Calculated properties

- Ti(CH3)Cl3 adsorbed on Al-terminated γ-TiAl(110) precovered with 6.6 C2H5 per nm², A = 1.37 nm²: RPBE//rev-vdW-DF2 (remark: the same calculation in rev-vdW-DF2 missed its lab check on clean surfaces; the surface itself rearranges; an adsorbed state may be short-lived; may include a further rebuilding of the surface; it binds differently on the clean surface) change in adsorption energy relative to the clean surface (positive = weaker binding) 1.40 eV
- C₂H₄ on the bare aluminum (111) surface, non-dissociative adsorption, θ = 0.91 nm⁻²: r2SCAN+rVV10 (remark: this method missed its lab check) E_ads (negative for stable adsorption) -0.44 eV